Simulation summary

HSE06 gives a manganese-on-gallium substitution in GaAs (net charge: -1, number of unpaired electrons: 5) a d_Mn–As (4 nearest As) of 2.51 Å and a harmonic manganese–arsenic stretch constant for the 4 closest arsenic atoms of 5.7 eV/Å².